MoSi₂ (space group I4/mmm, #139), C11b crystal, pulled along [001], hydrostatic confining pressure held at 4 GPa, other stresses relaxed, stress and strain exclude the hydrostatic preload / r²SCAN / transverse strain (along [100], at 1% tensile strain) -0.2 % / transverse strain (along [100], at 2.5% tensile strain) -0.5 % / transverse strain (along [100], at 5% tensile strain) -0.9 % / transverse strain (along [100], at 7.5% tensile strain) -1.3 % / transverse strain (along [100], at 10% tensile strain) -1.7 %